Calculations on the band of the antisymmetric C-H stretch of CH3 bonded to N (the lower in wavenumber of 2 such; 5 modes per cell) at the reacting site after the step Zr-O-H* + Hf(NMe2)4 → Zr-O-Hf(NMe2)3* + HNMe2 (earlier: ZrCl4 binds at O-H and loses Cl as HCl, then H2O replaces the grafted group's Cl with OH, releasing HCl (three times)) on SiO₂(101) (α-cristobalite, 4.9 single silanols/nm²) (1.6 nm² cell) with rev-vdW-DF2 (remark: not checked against measurements; the product may have lower forms) yield an absolute IR intensity A per cell (E-field perpendicular to the surface) of 57 km/mol.
Calculations on the band of the C-Si stretch of SiH3 bonded to C (mixed with the symmetric Si-C stretch of C bonded to four Si; one mode per cell) at the reacting site after the step Si2H6(g) → SiH3* + SiH3* (at the two atoms of one dimer (bare Si and bare C)) on H/Si(001)-(2×1) (fully covered apart from the reacting sites) (2.4 nm² cell) with PBEsol (remark: not checked against measurements; the product may have lower forms; rough, from few k-points) yield an I_IR per cell (in-plane, x + y) of 170 km/mol.